1. one CO2 molecule on free-standing monolayer h-BN with a ten-atom hole (two fused rings) whose 8 rim atoms each carry one H, the relaxed defect's two sides differ, and one is called the upper, in its physisorption well on the upper side: r²SCAN+rVV10 height of its centre of mass above the sheet's mid-plane 2.04 Å, centre-of-mass distance from the centre of the defect measured parallel to the sheet 0.88 Å, acute angle between the molecule's axis and the sheet's normal 64 degrees, sum of the net atomic Bader charges in the molecule -0.02 e, shortest contact distance d<sub>min</sub> from O in the molecule to H in the sheet 2.40 Å, shortest contact distance d<sub>min</sub> from O in the molecule to B in the sheet 3.17 Å